[DFT (r2SCAN)] Pd3Sn on c-BN(001): interface energy = 5.01 J/m2
[DFT (r2SCAN)] Ru2Si/InGaAs2(110) stack: interface energy = 1.04 J/m2
[DFT (r2SCAN)] RhSi/H-terminated diamond(111) stack: interface energy = 0.68 J/m2
[DFT (r2SCAN)] GdB2/4H-SiC(000-1) stack: interface energy = 1.48 J/m2
[DFT (r2SCAN)] ZrOs/4H-SiC(0001) stack: interface energy = 1.98 J/m2
[DFT (r2SCAN)] Sr on CdTe(110): interface energy = -3.60 J/m2
[DFT (r2SCAN)] VPd2/c-BN(001) stack: interface energy = 3.64 J/m2
[DFT (r2SCAN)] Ti3Ga on InP(110): interface energy = -0.17 J/m2
[DFT (r2SCAN)] PtIn2 on 6H-SiC(000-1): interface energy = 1.71 J/m2
[DFT (r2SCAN)] PdIn on Si(111): interface energy = 0.39 J/m2
[DFT (r2SCAN)] ZrGe2/ZnS(001) stack: interface energy = -0.17 J/m2
[DFT (r2SCAN)] NbB/BAs(001) stack: interface energy = 1.35 J/m2
[DFT (r2SCAN)] YZn3/InAlAs2(110) stack: interface energy = 0.18 J/m2
[DFT (r2SCAN)] Zr2Ni on ZnO(000-1): interface energy = -6.96 J/m2
[DFT (r2SCAN)] Au2Pb/AlN(000-1) stack: interface energy = 1.44 J/m2
[DFT (r2SCAN)] NbAu2/diamond(001) stack: interface energy = 3.99 J/m2
[DFT (r2SCAN)] Cr3Si/BAs(110) stack: interface energy = 2.14 J/m2
[DFT (r2SCAN)] NbSi2/AlN(000-1) stack: interface energy = 2.86 J/m2
[DFT (r2SCAN)] CuAl/diamond(111) stack: interface energy = 3.50 J/m2
[DFT (r2SCAN)] RhTe/AlGaN2(0001) stack: interface energy = 1.57 J/m2
[DFT (r2SCAN)] V3Sn/Ge(110) stack: interface energy = 0.72 J/m2
[DFT (r2SCAN)] ZrGa/InAlAs2(001) stack: interface energy = -0.55 J/m2
[DFT (r2SCAN)] PdGa5/6H-SiC(0001) stack: interface energy = 1.38 J/m2
[DFT (r2SCAN)] Ti2Cu3 on Ge(110): interface energy = -0.23 J/m2